Simulation summary

crystal & symmetry & method & atomic volume [A^3/atom] \\
\hline
tetragonal C1 Ge1 Si2 & P$\bar{4}$m2 & GFN1-xTB (tight binding) & 16.3 \\